lithium aluminide (LiAl) (Fd3̄m), Al lattice sites left vacant at random, c = 6.2/100 per lattice site, or 12% relative to Al sites only by DFT-PBEsol (remark: many defects may have changed form on relaxing) => typical distance from Al to the nearest Al 2.68 Å, typical distance from Al to the nearest Li 2.71 Å, typical distance from Li to the nearest Li 2.68 Å
Cu₃Al (Pmmn), Al lattice sites left vacant at random, c = 6.2/100 per lattice site, or 25% relative to Al sites only by DFT-PBEsol => typical distance from Al to the nearest Al 3.58 Å, typical distance from Al to the nearest Cu 2.53 Å, typical distance from Cu to the nearest Cu 2.49 Å
ruthenium aluminide (RuAl) (Pm3̄m), Al lattice sites left vacant at random, c = 11.8/100 per lattice site, or 24% relative to Al sites only by DFT-PBEsol => typical distance from Al to the nearest Al 2.80 Å, typical distance from Al to the nearest Ru 2.50 Å, typical distance from Ru to the nearest Ru 2.64 Å
Ru (P63/mmc), randomly placed Al atoms on Ru sites, 12.0 per 100 lattice sites by DFT-PBEsol => typical distance from Al to the nearest Al 2.73 Å, typical distance from Al to the nearest Ru 2.62 Å, typical distance from Ru to the nearest Ru 2.60 Å